Calculated properties

compound, symmetry, system, theory, remark, result
the reaction Hf(N(CH3)2)3(NH2)(Cp)* → Hf(N(CH3)2)3(Cp)* + NH2* on Hf/N-terminated HfN(100), -, -, optB88-vdW//rev-vdW-DF2, "the same calculation in rev-vdW-DF2 missed its lab check; only an estimate, as no saddle converged", "forward barrier Ea,fwd, referenced to the adsorbed reactant 0.88 eV"
GaAs, -, "O replacing As next to B replacing Ga (OAs–BGa), charge 0, spin 1/2, about C3v symmetry, nucleus: As with 4 Ga at 2.45 to 2.46 Å, 5.85 Å from the atom with the most spin, mean of 3 alike", r2SCAN on HSE06 geometries, this charge is never the stable one; the isotropic part lacks core polarization; in a test radical the isotropic part was over 25% off the all-electron value, A_iso(⁷⁵As) 74.3 MHz; ⁷⁵As anisotropic hyperfine constant b (A∥ = a + 2b) 6.81 MHz
gaseous Y(thd)3(bipy), -, "from the crystal with space group P-1, Z = 2 per primitive cell, hypothetical packing taken from the Dy analogue", rev-vdW-DF2, -, μ 6.31 D; lowest harmonic wavenumber 14 cm⁻¹; average Y–O bond length 2.304 Å; average Y–N bond length 2.571 Å
β-Si3N4, -, "H replacing N (HN), N 2c site on the threefold axis, neutral charge state, H relaxed off-site", PBEsol (partly with r2SCAN force constants) + T-matrix, "not checked against measurements; this method makes the pure crystal's conductivity far too high; rough, as an atom is too loosely held to be harmonic", "lowest frequency of resonant phonon scattering, identified from phase shifts, sharp or broad 4.6 THz"
pristine Pt(111) slab, -, "band of the antisymmetric Pt-O stretch of O bonded to three Pt (2 modes per cell) at the reacting site after the step RuO4 → RuO3* + O*, slab model with a cell area of 1.1 nm²", r2SCAN+rVV10, the product may have lower forms, avg. bond length (stretching bonds) 2.033 Å; Cartesian harmonic force constant k coupling the two atoms along their bond 8.2 eV/Å²
elementary step SiH4(ads) + F(ads) → SiH3(ads) + HF(ads) on Si-terminated TaSi2(10-12) at a precoverage of 15.7 F nm⁻², -, periodic surface cell of 1.53 square nanometres, RPBE//rev-vdW-DF2, "the layer has a lower arrangement that the search missed; the surface itself rearranges; the layer rearranges into a lower form than its reference; the search may have missed a lower arrangement of the layer; may include a further rebuilding of the surface; a lower path, on which other bonds change too, may exist; it binds differently on the clean surface", "ΔEa,app (covered − clean), with gas-phase reference states 1.31 eV"
a-Si:H with 10 at.% H (H12Si108 model), -, "one Kr atom, lowest-energy interstitial site of one cell, centre 2.32 Å from the nearest pristine host atom, shortest contact with the host Kr···H 2.53 Å", rev-vdW-DF2 on r2SCAN+rVV10 geometries, not checked against measurements; a learned potential made the glass, "ΔE_sol (free gas → dissolved state, negative if exothermic) 0.19 eV"
a bilayer of SnSSe (S-Sn-Se from the bottom) on SnSe2 midway between AbC AcB and AbC BaC stacking, -, "sites lettered from the bottom, anions in capitals, strained to a common lattice", HSE06-D3(BJ) on r2SCAN+rVV10 geometries, not checked against measurements, "Δφ (electrostatic potential in vacuum, above minus below) 283.2 mV"
a-InGaZnO (In:Ga:Zn = 4:1:1), -, "O atom (bonded to 4 In; 3.97 Å from the defect) at an O vacancy holding two H (charge 0; as two H on metals; the missing O was bonded to 3 In; nearest metals In at 2.1 Å, In at 2.2 Å, In at 2.2 Å, In at 3.0 Å and In at 3.4 Å)", HSE06 on r2SCAN geometries, such values missed their lab check; a learned potential made the glass, ¹⁷O QCC (C_Q) 2.94 MHz
elementary step HCOOH* → COOH* + H* on CH2CHCH2-covered Mo(321) with 2.7 preadsorbed CH2CHCH2 per nm², -, periodic surface cell of 1.11 square nanometres, optB88-vdW//rev-vdW-DF2, not checked against measurements, reaction energy at infinite separation of the adsorbed species -0.53 eV
a-InGaZnO (In:Ga:Zn = 1:1:2), -, "O atom (bonded to 1 In and 3 Zn at 1.94 to 2.15 Å), quenched structure 8, no defects", r2SCAN, such values missed their lab check; a learned potential made the glass, ¹⁷O QCC (C_Q) 3.10 MHz; asymmetry parameter of the nuclear quadrupole interaction 0.17
reaction Ti(CH3CH(CH3)O)4* → Ti(CH3CH(CH3)O)3* + CH3CH(CH3)O* on Si-terminated C54-TiSi2(111) precovered with 3.3 N(CH3)2 per nm², -, periodic surface cell of 1.82 square nanometres, harmonic transition-state theory on optB88-vdW//rev-vdW-DF2, "the same calculation in rev-vdW-DF2 missed its lab check on clean surfaces' barriers; only an estimate, as no saddle converged; may be too fast, as any rise to the separated fragments isn't counted", "log10 k_fwd (s⁻¹) at 200 °C -10.4; log10 k_fwd (s⁻¹) at 300 °C -6.8; log10 k_fwd (s⁻¹) at 400 °C -4.2; log10 of the reactive uptake coefficient at 300 °C, excluding site blocking by the layer -15.4"
ZnTe (F-43m) with 6.25% of the Te atoms replaced by As (1.1×10²¹ cm⁻³), -, "periodic dopant array, charge state q = 0, cell fixed to the undoped r2SCAN+rVV10 lattice, no SOC", HSE06 on r2SCAN geometries, this method missed its lab check, absorption-edge blueshift 0.322 eV; hole effective mass from the plasma frequency 0.529 m_e; unscreened plasma frequency 1.70 eV
a-InGaZnO (In:Ga:Zn = 2:1:2), -, "O atom (bonded to 1 Ga and 2 Zn; 3.16 Å from the defect) at an O vacancy holding one H (charge +1; as H on metal; the missing O was bonded to 2 In and 1 Zn; nearest metals In at 2.0 Å, Zn at 2.1 Å, In at 2.1 Å, Zn at 2.9 Å and Ga at 3.6 Å)", r2SCAN, such values missed their lab check; a learned potential made the glass, ¹⁷O QCC (C_Q) 4.23 MHz; asymmetry parameter of the nuclear quadrupole interaction 0.40
wurtzite GaN, P63mc, "Si on Ga's site next to Zn on Ga's site, charge 0, C1 symmetry, local vibrational mode: the 2nd highest of 8, mainly a stretch of N-Si", r2SCAN, may lie within the host's longitudinal optical band, harmonic wavenumber 769 cm⁻¹; harmonic frequency with the defect's ²⁸Si replaced by ³⁰Si 763 cm⁻¹; mode wavenumber in the harmonic approximation (one N 1.79 Å from the defect's Si labelled as ¹⁵N rather than ¹⁴N) 755 cm⁻¹
a-In-Sn-O (In:Sn = 9:1) containing an H_i defect, -, independent structural model 6 with 153 atoms, r2SCAN, "a learned potential made the glass; the activation energy is too high, to judge by measurements on In-Ga-Zn oxides", "long-range diffusion barrier relative to the most stable site, q = +1 1.41 eV"
an extra K atom in amorphous Ta3N5, -, "charge +1, mean over cells' lowest sites", r2SCAN, this method missed its lab check; a learned potential made the glass, minimum interatomic distance to K 2.50 Å
"SiCO glass without hydrogen (carbon content 9 at.%, represented by Si42C10O64)", -, "reaction Si-O + CH3OH → Si-OCH3 + H-O of one molecule with one Si-O bond, one site chosen for a low-lying TS, d(Si–O) = 1.67 Å, ∠Si–O–Si = 133°, 4 O on the attacked Si, 2 Si on the leaving O", r2SCAN+rVV10, the glass is a bond-switching model, transition-state ΔZPE with respect to the free molecule and the bare glass -0.03 eV; change in zero-point energy on reaction (from the free molecule and the empty glass) 0.07 eV
fully strained Al0.25Ga0.75As on (001) GaAs, -, Al atom (bonded to 4 As at 2.44 to 2.47 Å; 3.2 Å from the defect's centre; 3.5 Å into the Al0.25Ga0.75As from the interface) at interstitial H (charge +1; 5.6 Å into the Al0.25Ga0.75As from the interface) in a stack, HSE06, one small model of the interface; the alloy is an ordered stand-in, IAO atomic charge of aluminum in the electronic ground state 0.30 e
"SiH3SiH2SiH2 adsorbate on RuSi(110) in the CsCl structure, terminated by both Ru and Si, carrying 12.3 preadsorbed O per nm²", -, periodic surface cell of 0.97 square nanometres, r2SCAN+rVV10//rev-vdW-DF2, the same calculation in rev-vdW-DF2 missed its lab check on clean surfaces; the surface itself rearranges; the layer rearranges into a lower form than its reference; the search may have missed a lower arrangement of the layer; may include a further rebuilding of the surface, "E_f (vs. SiH4(g), H2(g)) -0.27 eV"
fluorine adatom on aluminum (110), -, -, transition-state theory on r2SCAN+rVV10, this method missed its lab check on barriers, "surface-diffusion hop rate per path, lowest-barrier direction, 25 °C 2.3e+08 s⁻¹; surface-diffusion hop rate per path, lowest-barrier direction, 100 °C 1.5e+09 s⁻¹; surface-diffusion hop rate per path, lowest-barrier direction, 250 °C 1.3e+10 s⁻¹; surface-diffusion hop rate per path, lowest-barrier direction, 400 °C 4.2e+10 s⁻¹"
the gas-phase protolysis BCl(OH)2 + H2O → B(OH)3 + HCl, -, -, ωB97X-D3(BJ), -, new B–O bond length in the first product 1.37 Å; Mayer bond order of the new B-O bond in the first product 1.41; Hirshfeld partial charge on the B atom of the first product 0.31 e; H-Cl bond length in the second product (bond formed by the reaction) 1.28 Å; Mayer bond order of the new H-Cl bond in the second product 0.99
"aqueous conversion of [Zn(C2H8N2)3]²⁺ (octahedral, singlet, ligand bound by 6 amine N) to [Zn(C2H8N2)3(H2O)]²⁺ (octahedral, singlet, ligand bound by 5 amine N)", -, "balanced by liquid water; ligand, in any protonation state: ethylenediamine", r2SCAN-D4/SMD//B3LYP-D4 with no outer waters, not checked against measurements, standard free energy change ΔG° at 25 °C 24.5 kJ mol⁻¹
3C-SiC, -, "Fe replacing Si (FeSi), N↑ − N↓ equivalent to 2 μB at q = +2 and 1 μB at q = +1", r2SCAN, the spin is unsure; one charge would lose its carrier to a band; such values missed their lab check, "PL FWHM (0 K, electron capture, initial charge +2) 0.29 eV"
the reaction CH3CH(CH3)OH* → CH3CH(CH3)O* + H* on Rh(111) precovered with 1.3 hfac per nm², -, "1.57 nm² cell, hfac: hexafluoroacetylacetonate", RPBE//rev-vdW-DF2, "the barrier may be too high, as the path starts above the reactants' lowest state; any barrier to entering the layer is left out", apparent activation energy relative to the gas-phase reactant 1.05 eV
amorphous phase of Hf2Si2O5N2, -, "reaction Si-N + HBr → Si-Br + H-N of one molecule with one Si-N bond, at one 1.78 Å bond picked for a low product and as typical, with the attacked Si bonded to 3 O and 1 N, and the leaving N to 3 Si at angles of 116° and 120° to the bond", PBE0-D3(BJ) on r2SCAN+rVV10 geometries, a learned potential made the glass; the molecule falls apart with next to no barrier, computed Γ-point band gap of the product supercell 4.90 eV
"BaTiO3 (perovskite, 8 f.u. cell, 2 La in place of Ba, 2 Sc in place of Ti)", -, "unstressed Cm phase, single quasi-random configuration, pseudocubic frame with a ≤ b ≤ c", PBEsol, "not checked against measurements; the cell is polar, so this may be a frozen ferroelectric's response; includes local shifts around the defects", formal-charge ionic polarization 22.8 μC/cm2
Sc-substituted polar orthorhombic Hf0.5Zr0.5O2 with Sc on 12.5% of cation sites and 3.12% of the O sites vacant to compensate it, -, "Hf14Zr14Sc4O62 SQS supercell, one configuration, matched to the polar phase's (111) plane at 0% biaxial strain, own lowest-energy orientation", r2SCAN+rVV10, not checked against measurements, shortest lattice parameter of the pseudocubic cell 5.048 Å; middle pseudocubic lattice parameter 5.089 Å; maximum pseudocubic lattice parameter 5.214 Å
α-In2Se3-type monolayer of Al2Se2Te (Se-Al-Te-Al-Se from the bottom), -, "relaxed from a polar start, tetrahedral metal below and octahedral metal above", r2SCAN, not checked against measurements; another form is lower than the polar one, computed band-gap energy 0.83 eV
amorphous In-Ga oxide (In:Ga = 1:2), -, "Ga atom (bonded to 4 O; to 5 O without the defect; 2.47 Å from the defect) at an O vacancy holding one H (charge -1; as H on metal; the missing O was bonded to 3 Ga; nearest metals Ga at 1.9 Å, Ga at 2.2 Å, Ga at 2.5 Å, Ga at 2.5 Å and Ga at 2.9 Å)", r2SCAN, "not checked against measurements; a learned potential made the glass; metals trap two of the electrons, and in HSE06 such forms are almost never as stable as charge +1; includes a lasting rearrangement of the glass; without the cell's charged background, about 0.2 eV higher per unit of positive charge; with the core hole its sign may differ", "initial-state chemical shift of the Ga 1s binding energy from its mean in the defect-free film 0.03 eV; initial-state contribution to the Ga 1s binding energy shift, referenced to the same atom with no defect present 0.37 eV"
InP, -, "Ta replacing In (TaIn), N↑ − N↓ equivalent to 0 μB at q = +2 and 1 μB at q = +1", HISS, "such barriers missed their lab check, and real ones can be far lower", "activation barrier for capture of an electron at charge +2, Marcus model 1.28 eV; classical hole-capture energy barrier from the crossing of the configuration-coordinate curves, initial charge +1 0.21 eV; hole capture barrier from Marcus theory (initial charge state +1) 0.20 eV"
a regular Ge-Ge bond with added NH near the interface of nitrided GeO2 on Ge(001), -, 1.1 Å into the Ge from interface 2, HSE06, one site in one model; one charge is only metastable; a lower structure may be missing; the defect moves or rebonds away from this site; its rebonding leaves an atom further out short of a bond; this method missed its lab check, thermodynamic transition level ε(+2/0) relative to the Ge valence band maximum -0.43 eV